Simulation summary

gas-phase protolysis ScCp2Cl + HBr → ScCp2Br + HCl | collision-limit rate theory on r²SCAN-D4//ωB97X-D3(BJ) (remark: the same calculation in ωB97M-V missed its lab check on rates; no saddle was found, and the real rate may be far lower) | log10 of an upper bound on the rate constant in cm³ molecule⁻¹ s⁻¹ (100 °C, high-pressure limit): -9.8 | log10 of an upper bound on the rate constant in cm³ molecule⁻¹ s⁻¹ (200 °C, high-pressure limit): -9.8 | log10 of an upper bound on the rate constant in cm³ molecule⁻¹ s⁻¹ (300 °C, high-pressure limit): -9.8 | log10 of an upper bound on the rate constant in cm³ molecule⁻¹ s⁻¹ (400 °C, high-pressure limit): -9.8
AlP (space group F-43m), (111) surface, 19.0 Å slab, with a stepped cut in a cell of 7.74 × 7.74 Å at 60°, on one of the slab's two faces, for the Al atom 2.35 Å below the outermost atom | r²SCAN (remark: may depend on the slab's thickness) | Bader charge: 2.12 e | shortest Al-P distance: 2.358 Å